Formula  Symmetry  System  Theory  Remark  Result  measured
LaCuSi3  Fmm2  -  rMS-RPBEl  -  density of electronic states g(E) within roughly 0.4 eV on either side of the Fermi level 0.377 states/eV per atom  -
CoPtNi₂  F222  -  optB86b-vdW  -  net magnetic moment μ 0.84 μ_B/atom  -
2H-carborundum  -  uniaxial [0001] strain of -4.5%  r²SCAN  -  E_strain 39.21 meV per atom; axial stress under uniaxial loading (tensile positive) -27.22 GPa  -
SnSi₂  I4₁/amd  +1.6% biaxial strain parallel to (110)  PET-MAD-S 1.6 (machine-learned potential)  -  E_strain 4.080 meV per atom; mean biaxial stress (tension positive) 1.625 GPa  -
SrAu₂Si₂  I4/mmm  with the lattice vectors of LaAu₂Si₂  HSE06  without LO-TO splitting  highest Γ-point phonon frequency 403 cm⁻¹  -
In₂Al₃N₅  R3̄m  uniaxial [112̄0] strain of -1%  HSE06  -  computed smallest direct gap 3.641 eV  -
TiMoS₃Se  P3m1  -  GFN1-xTB (tight binding)  doubtful: it relaxed to a cell whose proportions differ from the given one's by over 8%; without LO-TO splitting  highest Γ-point phonon frequency 360 cm⁻¹  -
NaIrSe₂  R3̄m  -  GAM  -  formation energy from the elements -0.34 eV/atom  -
La₂Ru₃Co  R3̄m  -  PBEsol  -  average volume per atom 17.6 Å3/atom  -
MgCdZnS₃  Cm  -  HSE06  -  computed E_g 2.99 eV  -
K5H4Br  Immm  -  PET-MAD-S 1.6+D3(BJ) (machine-learned potential)  -  bulk elastic modulus 15 GPa  -
orthorhombic perovskite barium titanium oxide  -  -  HSE06  -  computed smallest direct gap 4.185 eV  BaTiO3 (P4mm): smallest direct gap = 3.05 eV (298 K, optical absorption)
InGa2P3  I-4m2  -  GAM  -  average volume per atom 22.6 Å3/atom  -
BaTiP₂O₈  P3̄m1  -  SOGGA11  -  formation energy from the elements -2.52 eV/atom  -
V₂Pd₈NiRu  C2/m  uniaxial [010] strain of +2.4%  r²SCAN  -  average volume per atom 14.1 Å3/atom  -
AlB2-type VB2  P6/mmm  +3% uniaxial strain along [0001]  MACE-MPA-0 (machine-learned potential)  -  lowest zone-center optical phonon frequency (negative if imaginary) 420.8 cm⁻¹  -
InGa₂AlN₂As₂  Pm  at 6 GPa  r²SCAN  -  d_max from As to its first coordination shell 2.488 Å; ΔV/V -5.083 %  -
Sc₂HfIr₂  P3̄m1  uniaxial [112̄0] strain of +1.5%  r²SCAN  -  density of electronic states g(E) within roughly 0.2 eV on either side of the Fermi level 0.560 states/eV per atom; E_strain 1.989 meV per atom; axial stress under uniaxial loading (tensile positive) 2.106 GPa  -
cubic perovskite strontium ferrate(IV)  -  -3% biaxial strain parallel to (110)  PBEsol  -  lowest zone-center optical phonon frequency (negative if imaginary) 155.3 cm⁻¹  -
CdInAlO₄  Imma  with the lattice vectors of MgInAlO₄  LDA  -  computed smallest direct gap 1.821 eV  -
MnCo2Sn3  Cmmm  -1% biaxial strain in the (100) plane  PET-OMat-S (machine-learned potential)  without LO-TO splitting  highest Γ-point phonon frequency 261 cm⁻¹  -
PtAu₅  Cmmm  -1.2% biaxial strain parallel to (100)  EAM (force field)  -  E_strain 2.270 meV per atom; mean biaxial stress (tension positive) -1.276 GPa  -
CaLa₂CrO₆  R3̄  -  PBEsol  -  average volume per atom 12.9 Å3/atom  -
Hf₄VS₆Se₄  P3m1  -  r²SCAN+D3(BJ)-ATM  -  net magnetic moment μ 0.07 μ_B/atom  -
AgAuCdSiS4  I-4  -  r²SCAN  -  calculated density 5.397 g/cm3; mean nearest-neighbour distance 2.291 Å; a 5.568 Å; lattice parameter c 11.38 Å; mean Au-site bond distance (CN = 4) 2.511 Å  -
Cd5SSe4  I-4m2  -  Stillinger-Weber (force field)  without LO-TO splitting  highest Γ-point phonon frequency 366 cm⁻¹  -
RbAcSeTe  R3m  -  r²SCAN  -  calculated density 5.365 g/cm3; mean nearest-neighbour distance 3.312 Å; a 4.735 Å; lattice parameter c 24.83 Å; mean Rb-site bond distance (CN = 6) 3.630 Å  -
TiSi₃C₄  P3m1  uniaxial [11̄00] strain of +2.4%  M08-HX  -  computed E_g 3.74 eV  -
SnSi6C2Ge5  R3m  -  LDA  -  average volume per atom 18.2 Å3/atom  -
Au2GaSb  R3m  -  HSE06  -  average volume per atom 21.4 Å3/atom  -
Mg₄LaZn  P4/mmm  -  WC  without LO-TO splitting  highest Γ-point phonon frequency 276 cm⁻¹  -
ReAlGe  P4/nmm  -  r²SCAN  -  formation energy from the elements -0.25 eV/atom  -